Task: estimate the rVV10 result for Se8Te3W [R-3m, rhombohedral].
Answer: volume per atom 28.2 Å^3/atom